Simulation summary

compound; symmetry; system; method; remark; result
hafnium molybdenum silicide Hf2MoSi2; P4/mbm, No. 127; (1 0 1) surface plane, 11.4 Å film; optB88-vdW; -; density of states N(E) averaged over approximately E_F ± 0.2 eV 0.520 states/eV per atom
Mg5TiIr6; -; (001) film, about 13 Å thick ({110} on the underlying cubic axes), with In for the outermost Mg; SOGGA; -; density of states N(E) averaged over approximately E_F ± 0.2 eV 0.524 states/eV per atom
intermetallic Sc2ZrAl5 (1 0 0) surface; I4/mmm, No. 139; 4.1 Å film; mBEEF; -; density of states N(E) averaged over approximately E_F ± 0.2 eV 0.693 states/eV per atom
intermetallic Sc4RhInGa2; R-3m, No. 166; -; DFT (PBEsol); -; density of states N(E) averaged over approximately E_F ± 0.2 eV 0.521 states/eV per atom
intermetallic FePtPdNi (1 0 0) surface; I-4m2, No. 119; 5.7 Å film; BEEF-vdW; -; "density of states N(E) averaged over approximately E_F ± 0.2 eV 1.077 states/eV per atom; maximum spin magnetic moment on a single atom 3.219 μB"
intermetallic CuSn4 (1 0 0) surface; P4/nbm, No. 125; 12.6 Å film; HSE06 hybrid DFT; doubtful: the cells may differ in a second way, such as a distortion that only some of them made, so their differences needn't come from the stated change; density of states N(E) averaged over approximately E_F ± 0.2 eV 0.359 states/eV per atom
samarium ruthenium germanide SmRuGe; P4/nmm, No. 129; -; HSE06 hybrid DFT; -; "density of states N(E) averaged over approximately E_F ± 0.2 eV 0.313 states/eV per atom; spin polarisation of the electronic states near the Fermi level 73.83 %; maximum spin magnetic moment on a single atom 5.807 μB"
intermetallic Hf5Bi4 (0 0 1) surface; I4/m, No. 87; 3.8 Å film; r2SCAN meta-GGA; -; density of states N(E) averaged over approximately E_F ± 0.2 eV 1.178 states/eV per atom